First-principles data

zirconium trialuminide (space group I4/mmm, tetragonal), hop of a host Zr atom into an adjacent Zr vacancy, 4.09 Å jump with fractional vector 0, 0, -0.24, D023 structure; r2SCAN meta-GGA (remark: not checked against measurements; may depend on the cell's size; the crystal distorts easily, so it may depend on the cell; another atom leaves its site on the way); energy barrier: 5.94 eV
α-quartz silica, point defect C_O, charge 0, spin 1, about C1 symmetry, nucleus: O with 2 Si at 1.60 to 1.61 Å, 2.77 Å from the atom with the most spin; HSE06 hybrid DFT; isotropic ¹⁷O hyperfine coupling a: -5.33 MHz; axial ¹⁷O hyperfine coupling b (A∥ = a + 2b): -1.63 MHz; quadrupole coupling eQVzz/h of ¹⁷O: -5.03 MHz; field-gradient asymmetry η: 0.25; net spin on the atom (in its Voronoi cell): 0.023 electrons; net s spin on the atom (in its PAW sphere): 0.001 electrons
gas-phase dissociation Si(OMe)3(O2CH) → Si(OMe)3 + O2CH; ωB97M-V//ωB97X-D3(BJ) (remark: not checked against measurements); bond dissociation energy at 0 K: 5.62 eV
interstitial Na in amorphous Y2Si2O7, Fermi level at mid-gap; r2SCAN+rVV10 on r2SCAN geometries (remark: not checked against measurements; a learned potential made the glass); most stable charge state: 1 e
Co(CH3N(CH3)CH2CHN(CH3)CH3)* → Co* + CH3N(CH3)CH2CHN(CH3)CH3* on Co(0001); rev-vdW-DF2 (remark: this method missed its lab check); activation barrier from the adsorbed reactant: 0.93 eV
sphalerite-type cadmium telluride, point defect Zn_Cd, neutral, 1e20 defects/cm³; r2SCAN + T-matrix and Boltzmann transport (remark: this method missed its lab check; a lower structure may have been missed; this charge state may not be the stable one); mean phonon-defect scattering rate (0.5 THz): 0.14 ns⁻¹; mean phonon-defect scattering rate (1 THz): 8.8 ns⁻¹; mean phonon-defect scattering rate (1.5 THz): 34 ns⁻¹
wurtzite AlN (space group P63mc), interstitial H, net spin 0 μB at charge +1 and 1 μB at charge 0, in a metastable form at charge +1; HISS (remark: one charge is never the lowest (negative U); from an extrapolated curve; such values missed their lab check); relaxation energy (charge 0, from the geometry of charge +1): 2.59 eV
gaseous [Pb(NEtMe)2]2; PBE0-D3(BJ); dipole moment: 0.59 D; HOMO energy: -5.31 eV; calculated HOMO-LUMO gap: 4.60 eV; zero-point energy: 1154.6 kJ/mol; standard entropy at 298 K: 761 J/(mol K); harmonic wavenumber of the strongest infrared band: 2933 cm-1
amorphous Al2O3 film surface with an areal OH density of 7.2/nm², methanethiol adsorbed, 1.11 nm² cell, gas at 10 Pa; transition-state theory on rev-vdW-DF2//r2SCAN+rVV10 (remark: not checked against measurements; one patch of a glass that a learned potential made; the slab has a lower form); log10 of the equilibrium fractional coverage by the intact molecule, ignoring reactions (250 °C): -6.2
YAG (YAG), point defect B_Al, on the 24d site with 4 O neighbours at a mean 1.77 Å; r2SCAN meta-GGA (remark: this charge state isn't settled); Bader charge of the B atom (defect charge +2): 2.43 e
PZT 50/50 (space group R3m, rhombohedral), point defect P_O, on the 9b site with 1 Zr + 1 Ti + 1 Pb neighbours at a mean 2.19 Å, in the growth that favours it most, with chemical potentials relative to the elements of -3.52 eV for P and -2.49 eV for O; r2SCAN with HSE06 band edges (remark: not checked against measurements); formation energy with Fermi level at valence band top (charge +4): -1.86 eV; formation energy with Fermi level at valence band top (charge +3): 0.16 eV; formation energy with Fermi level at valence band top (charge +2): 3.25 eV; formation energy with Fermi level at valence band top (charge +1): 5.29 eV; formation energy with Fermi level at valence band top (charge 0): 7.72 eV; formation energy with Fermi level at valence band top (charge -1): 9.37 eV
boron nitride (space group F-43m, cubic), in tension along [100], other stresses relaxed; HSE06 on r2SCAN geometries (remark: past the first instability in r2SCAN; on a coarse k-mesh that may miss the band edges); band gap (at r2SCAN's highest stress): 1.60 eV
the gas-phase reaction GeMe3Br → GeMe3 + Br; r2SCAN-D4//PBE0-D3(BJ); bond dissociation enthalpy at 298 K: 372.2 kJ/mol
H adatom on Si-terminated NiSi2(111) (fluorite structure), one per surface cell, cut with its top layer 0.78 Å above the next (Ni) layer, 151 Å² surface cell; r2SCAN meta-GGA (remark: not checked against measurements); fraction of reflected electrons that keep their in-plane wavevector: 0.98; fraction of electrons reflected into another band: 0.24
a-InGaZnO4 (cooling rate 3 K/ps), Ga atom (bonded to 5 O; 3.50 Å from the defect) at an O vacancy holding one H (charge +1; as H on metal; the missing O was bonded to 1 Ga and 3 Zn; nearest metals Ga at 1.8 Å, Zn at 1.9 Å, Zn at 2.9 Å, Zn at 3.1 Å and Ga at 3.3 Å); r2SCAN meta-GGA (remark: not checked against measurements; a learned potential made the glass; includes a lasting rearrangement of the glass; without the cell's charged background, about 0.2 eV higher per unit of positive charge; with the core hole its sign may differ); initial-state Ga 1s binding-energy shift (relative to its element's mean in the defect-free film): 0.03 eV; initial-state Ga 1s binding-energy shift (relative to the same atom without the defect): 0.02 eV
a free-standing (110) film of 4 cation layers cut from tetragonal (P42/nmc) HfO2, indexed on a 3.6 × 3.6 × 5.2 Å cell, bare, held to its symmetry; r2SCAN+rVV10 (remark: the same calculation in HSE06 missed its lab check; keeps its phase only while its symmetry is held; the k-mesh can miss a band edge); ionisation energy (from the bulk band edge, mean of both faces): 8.35 eV
gaseous B(NMe2)2, name: bis(dimethylamido)boron; ωB97X-D3(BJ); B-N distance (center to ligand): 1.408 Å; N-B-N angle: 129 degrees
non-crystalline In–Ga–Zn oxide with [In]:[Ga]:[Zn] = 3:1:2, O atom (bonded to 1 In, 1 Ga and 1 Zn; 3.78 Å from the defect) at interstitial H (charge +1; as a hydroxyl; nearest metals Ga at 2.7 Å, In at 2.8 Å, In at 2.8 Å, In at 2.8 Å and Zn at 2.9 Å); r2SCAN meta-GGA (remark: not checked against measurements; a learned potential made the glass; includes a lasting rearrangement of the glass; without the cell's charged background, about 0.2 eV higher per unit of positive charge; with the core hole its sign may differ); initial-state O 1s binding-energy shift (relative to its element's mean in the defect-free film): -0.37 eV; initial-state O 1s binding-energy shift (relative to the same atom without the defect): 0.06 eV
neutral Fe atom interacting with a neutral Sn atom in vacuum, lowest electronic state found, spin-unrestricted; scalar-relativistic Hartree-Fock (remark: unlike r2SCAN's); net number of unpaired spins (0.3 Å apart): 2; net number of unpaired spins (0.9 Å apart): 4; net number of unpaired spins (1.1 Å apart): 4; net number of unpaired spins (1.2 Å apart): 4; net number of unpaired spins (1.3 Å apart): 6; net number of unpaired spins (1.4 Å apart): 6
diffusion of the interstitial N in bulk CsCl-type NiAl; RPBE (remark: not checked against measurements); migration barrier: 0.41 eV
oxygen vacancy (V_O) in the vicinity of the β-Ga2O3(-201)/amorphous Al2O3 interface, 1.1 Å into the amorphous Al2O3 from interface 1; HISS (remark: one site in one model; a metastable level in HSE06; the same calculation in HSE06 missed its lab check); transition level above valence band of β-Ga2O3 (+1/0): 4.12 eV
Re2P (space group Pnma, orthorhombic), r2SCAN structure, axes b < a < c; LAK + Boltzmann transport with a constant mean free path (remark: the same calculation in r2SCAN missed its lab check); ordinary weak-field Hall coefficient at 295 K (negative if electron-like) (field along a): -1.52 ×10⁻¹⁰ m³/C; ordinary weak-field Hall coefficient at 295 K (negative if electron-like) (field along b): -1.77 ×10⁻¹⁰ m³/C; ordinary weak-field Hall coefficient at 295 K (negative if electron-like) (field along c): 0.578 ×10⁻¹⁰ m³/C; ordinary weak-field Hall coefficient at 295 K (negative if electron-like) (averaged over directions): -0.903 ×10⁻¹⁰ m³/C
the gas-phase reaction IrF6 → IrF5 + F; rev-vdW-DF2//PBE0-D3(BJ) (remark: not checked against measurements); reaction enthalpy at 298 K: 380.0 kJ/mol
one H2O molecule on free-standing monolayer 1H-MoS2 with one S vacancy in the upper face, in its physisorption well on the upper side; HSE06-D3(BJ) on r2SCAN+rVV10 geometries; calculated gap between the filled and empty levels at Γ (in a periodic sheet of 80 atoms): 1.72 eV
an O vacancy near the interface of amorphous Al2O3 on amorphous InGaZnO4, 0.4 Å into the amorphous Al2O3 from interface 2, at a site bonded to 2 Al + 2 In; HSE06 hybrid DFT (remark: one site in one model; one charge is only metastable; includes a wider rearrangement of the stack; not converged with the cell's size; an unsure charge correction; a lower structure may be missing; this method missed its lab check); transition level above valence band of amorphous Al2O3 (+2/0): 3.14 eV; transition level below conduction band of amorphous Al2O3 (+2/0): 2.30 eV
gaseous ZnHBr, name: bromohydridozinc; binary-encounter-Bethe (BEB) theory on Hartree-Fock orbitals with an ωB97M-V threshold (remark: not checked against measurements); total electron-impact ionization cross section at 12 eV: 0.427 Å²; total electron-impact ionization cross section at 15 eV: 1.76 Å²; total electron-impact ionization cross section at 20 eV: 3.63 Å²; total electron-impact ionization cross section at 30 eV: 5.78 Å²; total electron-impact ionization cross section at 50 eV: 7.29 Å²; total electron-impact ionization cross section at 70 eV: 7.45 Å²
conversion of adsorbed Rh(CH2CHCH2)(CO)2 and adsorbed oxygen into adsorbed Rh(CH2CHCH2)(CO) and adsorbed CO2 on Rh(111); rev-vdW-DF2 (remark: this method missed its lab check; the path may rise further; only an estimate, as no saddle converged); activation barrier from the separately adsorbed reactants: 1.68 eV
the gas-phase reaction P(NiPr2)3 → P(NHiPr)(NiPr2)2 + propene; PBE0-D3(BJ); magnitude of the transition state's imaginary frequency: 562 cm-1; C-H distance in the transition state (breaking bond): 1.741 Å; N-C distance in the transition state (breaking bond): 1.578 Å; N-H distance in the transition state (forming bond): 1.108 Å
the aqueous equilibrium [NbF5(OH)]⁻ + HF ⇌ [NbF6]⁻ + H2O; r2SCAN-D4/SMD//B3LYP-D4 with no outer waters (remark: not checked against measurements, and ωB97M-V/SMD's mean absolute error on binding constants is 8.1 log units); log10 of the equilibrium constant at 25 °C: 7.7
alpha-germanium, (V_Ge + V_Ge) complex, at the measured lattice, charge -1, spin 1/2, about Cs symmetry, nucleus: Ge with 4 Ge at 2.45 to 2.54 Å, 3.97 Å from the atom with the most spin, mean of 2 alike; PBEsol on HSE06 geometries (remark: this charge is never the stable one; another electronic state than HSE06's; may be spin-contaminated); net spin on the atom (in its Voronoi cell): 0.030 electrons
Mg on Sn's site in free-standing monolayer 1T-SnSe2; HSE06 hybrid DFT (remark: such values missed their lab check); transition level above valence band (+2/0): 0.22 eV; transition level below conduction band (+2/0): 1.30 eV; transition level relative to the vacuum level (+2/0): -6.36 eV; transition level above valence band (0/-2): 1.38 eV; transition level below conduction band (0/-2): 0.14 eV; transition level relative to the vacuum level (0/-2): -5.20 eV
non-crystalline In–Ga–Zn oxide with [In]:[Ga]:[Zn] = 2:2:1, In atom (bonded to 6 O; 3.30 Å from the defect) at interstitial H (charge -1; as H on metal; nearest metals Zn at 1.6 Å, In at 2.0 Å, In at 3.3 Å, Ga at 3.4 Å and In at 3.6 Å); r2SCAN meta-GGA (remark: such values missed their lab check, which had only other elements; a learned potential made the glass; usually not the lowest form at this charge; includes a lasting rearrangement of the glass; the sign means little, as η is near 1); quadrupole coupling C_Q of ¹¹⁵In: 236 MHz; field-gradient asymmetry η: 0.98